| Crystal | Space group | Case | Theory | Remark | Substitution energy [eV] |
|---|---|---|---|---|---|
| δ-WN | P-6m2 | Nb substituting for W, 1 in 18 | PET-OMat-S (machine-learned potential) | - | -2.00 |
| zinc-blende BeSe | - | selenium-site tellurium (TeSe), 1 in 27 | TPSS | doubtful: it includes the strain energy of another functional's geometry | 1.27 |
| LiC | Immm | Ca substituting for Li, 1 in 16 | DFT (PBEsol) | - | 0.71 |
| β-tin Si | I41/amd | Pb substituting for Si, 1 in 32 | MACE-MPA-0 (machine-learned potential) | - | 1.22 |
| Y-Sc-Au-Ga compound YScAuGa | P$\bar{4}$3m | yttrium-site titanium (TiY), 1 in 8 | PET-OMAD-S (machine-learned potential) | - | 0.82 |
| tantalum tungsten nitride TaW$_2$N$_3$ | R32 | tantalum-site titanium (TiTa), under +2% of biaxial strain in the (0001) plane, 1 in 4 | DFT (PBEsol) | - | -1.95 |
| HgCdSeTe | P3m1 | cadmium-site aluminum (AlCd), 1 in 9 | DFT (r2SCAN) | - | -0.15 |
| Al$_3$Tl$_3$Se$_5$Te | Cm | aluminum-site germanium (GeAl) (site 3 of 3), 1 in 9 | PET-OMat-S+D3(BJ) (machine-learned potential) | - | 1.15 |
| cesium oxide CsO$_2$ | I4/mmm | oxygen-site sulfur (SO), under -2% of biaxial strain in the (001) plane, 1 in 16 | DFT (r2SCAN) | - | -0.52 |
| Ti$_4$Hf$_2$C$_3$N$_3$ | C2 | nitrogen-site sulfur (SN) (site 2 of 3), 1 in 9 | PET-MAD-S 1.6 (machine-learned potential) | - | 1.78 |
| cadmium mercury telluride CdHgTe$_2$ | R3m | mercury-site aluminum (AlHg), 1 in 7 | PET-OMat-S (machine-learned potential) | - | -0.53 |
| vanadium iron cobalt germanide VFeCoGe | F$\bar{4}$3m | vanadium-site chromium ($\mathrm{Cr_{V}}$), 1 in 8 | DFT (PBE) | - | 0.67 |
| indium gallium antimonide InGa$_2$Sb$_3$ | P3m1 | antimony-site sulfur (SSb) (next to 3 Ga and 1 In), 1 in 12 | PET-MAD-S 1.6 (machine-learned potential) | - | 0.14 |
| phenacite-type Ge$_3$N$_4$ | - | nitrogen-site oxygen (ON) (site 2 of 2), 1 in 16 | DFT (PBEsol) | - | -0.43 |
| S-Al$_2$CuMg | - | magnesium-site lithium (LiMg), 1 in 12 | DFT (PBEsol) | - | -0.01 |
| Mo$_2$STe$_3$ | P3m1 | tellurium-site arsenic (AsTe) (site 2 of 3), 1 in 12 | rev-vdW-DF2 | - | 0.63 |
| In6P5Sb | Pm | Hg substituting for In (site 6 of 6), 1 in 12 | DFT (PBE) | - | 1.16 |
| GeSb2Te4 | R-3m | Sn substituting for Ge, 1 in 4 | DFT (PBEsol) | - | -0.40 |
| tin germanide SnGe | P6$_3$mc | germanium-site phosphorus (PGe), 1 in 18 | PET-OMAD-S (machine-learned potential) | - | -0.02 |
| 1T-TiSe$_2$ | - | selenium-site sulfur (SSe), 1 in 18 | r2SCAN+D3(BJ) | - | -0.40 |
| cadmium mercury telluride CdHg$_3$Te$_4$ | P$\bar{4}$3m | cadmium-site gallium (GaCd), 1 in 4 | PET-OMAD-S (machine-learned potential) | - | 0.19 |
| Sn2GeSi5 | R3m | Bi substituting for Si (next to 4 Si), 1 in 20 | DFT (r2SCAN) | - | 1.11 |
| yttrium zinc gallium oxide YZnGaO$_4$ | R3m | zinc-site indium (InZn), 1 in 4 | vdW-DF2 | doubtful: it includes the strain energy of another functional's geometry | 1.52 |
| Hf$_3$S$_5$Se | P3m1 | sulfur-site antimony (SbS) (site 5 of 5), 1 in 20 | PET-OMat-S+D3(BJ) (machine-learned potential) | - | 3.34 |